## AlCa3Sb3 (space group Cmce)
HSE06, on r2SCAN+rVV10's cells results
HSE06 hydrostatic gap deformation potential ∂Eg/∂ln V: 1.95 eV
HSE06 gap pressure coefficient ∂Eg/∂p: -45.8 meV per GPa

## PdBaF6 (space group R-3m)
r2SCAN+rVV10 results
V/N: 14.2 Å3/atom

## Zr4NbGa3 (space group I4/mcm)
PBE results
shear modulus: 49 GPa
Young's modulus E: 130 GPa

## AgCdCO3F (space group P-6c2)
r2SCAN results
density: 5.36 g/cc
decomposition energy (negative if stable): 76 meV per atom
cohesive energy (E_coh): 4.36 eV per atom

## NaTl2CrCl6 (space group P-3m1)
r2SCAN+rVV10 results
net spin moment: 0.00 μ_B/atom

## VMgICl3 (space group C2/m)
r2SCAN linear response results
energy width of the spin-wave dispersion from a linear-response (LR) calculation: 18 meV
Weiss temperature from linear-response exchange parameters: -112 K
magnon velocity from linear response: 10.0 km/s

## TiCr2N3 (space group Immm)
PBE results
net spin moment: 0.00 μ_B/atom

## Tc2NbZr (space group Fm-3m)
r2SCAN results
ΔHf: -0.42 eV per atom

## FeCaN2 (space group I-42d)
r2SCAN results
maximum spin polarization of the current over all directions: 0.0 %
largest altermagnetic band splitting: 0.22 eV
average AM spin splitting: 0.039 eV
altermagnetic (AM) stabilisation energy ΔE = min(E_non-AM) − min(EAM): 194.8 meV per magnetic atom

## MnReB (space group Pnma), no spin
PBE results
V/N: 10.3 Å3/atom

## InMnO3 (space group Pnma)
r2SCAN+rVV10 results
net spin moment: 0.80 μ_B/atom

## LiMn6Sb6 (space group P-62m)
r2SCAN results
ΔHf: -0.24 eV per atom

## CoBa2AsO6 (space group R-3m)
r2SCAN results
V/N: 13.0 Å3/atom

## Ba2PbFeO6 (space group P4mm)
r2SCAN results
ΔHf: -2.03 eV per atom

## KRbP2O6 (space group C2), gap: HSE06, wavelength: 589, thickness: 500
r2SCAN with independent particles and HSE06's gap, where absorption reaches 1 per μm results
remark: by direct transitions alone, 0.59 eV above the indirect gap
photon energy at α = 1 × 10⁴ cm⁻¹: 7.65 eV

## Nb2TiEuN4 (space group P-3m1)
r2SCAN results
remark: metallic, and in good metals electrons carry most of the heat
Debye average elastic wave velocity (vm): 4.91 km/s
maximum sound velocity over all directions: 7.88 km/s
speed of the slowest acoustic mode in its slowest direction: 3.99 km/s
characteristic acoustic impedance of the polycrystalline material: 61.7 MRayl
amorphous limit of the lattice thermal conductivity at 300 K from the Cahill model: 1.40 W m-1 K-1

## Ga3Ir3Y2 (space group Im-3m), no spin
r2SCAN results
shear modulus: 52 GPa
Young's modulus E: 134 GPa

## Mo2RbO6 (space group Cmmm)
r2SCAN results
ΔHf: -2.17 eV per atom

## Li3SO4Br (space group P6_3mc)
PBE results
density: 2.62 g/cc
decomposition energy (negative if stable): 31 meV per atom
cohesive energy (E_coh): 4.22 eV per atom

## AlGaLi2O4 (space group C2/m)
HSE06 results
theoretical lowest direct bandgap: 7.05 eV

## BeV2O4 (space group Pnma)
r2SCAN results
V/N: 9.3 Å3/atom

## Bi2AuAg2Cs3 (space group C2/m)
PBE results
V/N: 40.6 Å3/atom

## KB3H8 (space group Cmcm)
DD-r2SCANH results
theoretical band gap Eg: 9.09 eV

## Fe2OBr4 (space group C2/m)
r2SCAN+U results
largest site-resolved magnetic moment: 3.51 Bohr magnetons
magnetisation μ0M: 0.00 T
energy advantage of parallel spin alignment over the best alternative arrangement: -197 meV per magnetic atom